Simulation summary

Formula & Space group & System & Method & Remark & Result \\
\hline
CaAl$_{4}$ & I4/mmm & (1 0 0) surface plane, film thickness 8.6 Å & PBEsol+D4 & - & work function 3.96 eV \\
Ti$_{3}$Ga & Pm$\bar{3}$n & gallium-site germanium, sublattice concentration 1/8 & vdW-DF3-opt2 & - & density of states within about 0.4 eV of the Fermi level 1.350 states/eV per atom \\
SrZn$_{2}$As$_{2}$ & - & film, in (100) orientation,, thickness ≈ 8 Å, indices referred to the ordered cell, Sb substituted for the outermost As & SG4 & - & density of states within about 0.2 eV of the Fermi level 0.344 states/eV per atom \\
RbNaTeBr$_{6}$ & P312 & (11$\bar{2}$0) surface plane, film thickness 11.0 Å & DFT-PBEsol & - & electron affinity 5.15 eV \\
Rb$_{2}$Li$_{2}$PbO$_{4}$ & C2/m & (0 1 0) surface plane, film thickness 3.4 Å & HISS & - & ionization potential 5.05 eV \\
Ba4SrGaAl5 & P-6m2 & - & DFT (r2SCAN) & - & lattice constant a 6.024 Å; lattice constant c 10.99 Å \\
TaVN & P3m1 & neutral nitrogen vacancy, 27-atom cell, μ$_{i}$ = μ$_{i}$(pure element) & optB88-vdW & doubtful: it includes the strain energy of another functional's geometry & formation energy 3.43 eV \\
Cs3AgF4 & Immm & - & WC & doubtful: it includes the strain energy of another functional's geometry & formation energy -2.39 eV/atom \\